First-principles data

Calculations on Sr3Ni4Cu2P6 in Immm, No. 71 with DFT-r2SCAN yield a modulus of rigidity of 48 GPa and an E of 122 GPa.
Calculations on Sm2ZrS5 in Pnma, No. 62 with r2SCAN+rVV10 yield a modulus of rigidity of 48 GPa and an E of 123 GPa.
With r2SCAN+rVV10, we obtain for NiZnGa in P42/mmc, No. 131 a modulus of rigidity of 59 GPa and an E of 152 GPa.
With r2SCAN+U, we obtain for CoHF3 in P21/c a modulus of rigidity of 21 GPa and an E of 55 GPa.
With DFT-r2SCAN, we obtain for ReSi in P4/nmm, No. 129 a modulus of rigidity of 181 GPa and an E of 448 GPa.
Calculations on V3Mo2B6 in Cmmm, No. 65 with DFT-r2SCAN yield a modulus of rigidity of 223 GPa and an E of 538 GPa.
Calculations on PbPtTe in P213, No. 198 with r2SCAN+rVV10 yield a modulus of rigidity of 44 GPa and an E of 116 GPa.
With r2SCAN+rVV10, we obtain for La6Ge2SbTe3 in C2/m, No. 12 a modulus of rigidity of 34 GPa and an E of 85 GPa.
Calculations on In3AsSe6 in P-1, No. 2 with DFT-r2SCAN yield a modulus of rigidity of 7 GPa and an E of 20 GPa.
With DFT-r2SCAN, we obtain for Ba8Sr23LuO32 in P4/mmm, No. 123 a modulus of rigidity of 51 GPa and an E of 129 GPa.
With r2SCAN+rVV10, we obtain for La2BiO2 in I4/mmm a modulus of rigidity of 34 GPa and an E of 87 GPa.
Calculations on TbMgSb in I4/mmm, No. 139 with r2SCAN+rVV10 yield a modulus of rigidity of 40 GPa and an E of 100 GPa.
With DFT-r2SCAN, we obtain for Co4Pt in I4/m a modulus of rigidity of 85 GPa and an E of 223 GPa.
Calculations on SrIr4In2Ge4 in I-42m, No. 121 with DFT-r2SCAN yield a modulus of rigidity of 84 GPa and an E of 212 GPa.
Calculations on KZr12Te16 in P-1, No. 2 with DFT-r2SCAN yield a modulus of rigidity of 29 GPa and an E of 72 GPa.
Calculations on Tl2Mg3Cl8 in R-3m, No. 166 with r2SCAN+rVV10 yield a modulus of rigidity of 11 GPa and an E of 29 GPa.
With r2SCAN+rVV10, we obtain for CaGd2Te4 in C2/m, No. 12 a modulus of rigidity of 21 GPa and an E of 51 GPa.
Calculations on La2Si5 in Cmmm, No. 65 with r2SCAN+rVV10 yield a modulus of rigidity of 27 GPa and an E of 71 GPa.
With r2SCAN+rVV10, we obtain for YInTe2 in R3m, No. 160 a modulus of rigidity of 19 GPa and an E of 47 GPa.
With DFT-r2SCAN, we obtain for ZnMn4S8 in R-3m, No. 166 a modulus of rigidity of 30 GPa and an E of 76 GPa.
With DFT-r2SCAN, we obtain for Mg6Rh in Cmcm, No. 63 a modulus of rigidity of 26 GPa and an E of 67 GPa.
Calculations on K2Ti4O9 in C2/m, No. 12 with r2SCAN+rVV10 yield a modulus of rigidity of 41 GPa and an E of 106 GPa.
Calculations on SmRhBi in Pnma, No. 62 with r2SCAN+rVV10 yield a modulus of rigidity of 35 GPa and an E of 96 GPa.
Calculations on Sr6CdSn(BO3)6 in R-3, No. 148 with DFT-r2SCAN yield a modulus of rigidity of 43 GPa and an E of 111 GPa.
With DFT-r2SCAN, we obtain for YCo2B2 in I4/mmm a modulus of rigidity of 114 GPa and an E of 275 GPa.
With DFT-r2SCAN, we obtain for fluorite-type AuGa2 a modulus of rigidity of 19 GPa and an E of 53 GPa.
With DFT-r2SCAN, we obtain for Hf3OsCu2 in P4/mmm, No. 123 a modulus of rigidity of 69 GPa and an E of 182 GPa.
With DFT-r2SCAN, we obtain for Y6Al2SiS14 in P3, No. 143 a modulus of rigidity of 33 GPa and an E of 85 GPa.
With DFT (LDA), we obtain for Zr2Ge in I4/mcm, No. 140 a modulus of rigidity of 90 GPa and an E of 221 GPa.
With DFT-PBEsol, we obtain for Ta2Nb3C4 in C2/m, No. 12 a modulus of rigidity of 174 GPa and an E of 429 GPa.
With DFT-r2SCAN, we obtain for La4Ir6O19 in I23, No. 197 a modulus of rigidity of 63 GPa and an E of 164 GPa.
Calculations on YHf15Ti16Al16 in P-3m1, No. 164 with DFT-r2SCAN yield a modulus of rigidity of 76 GPa and an E of 185 GPa.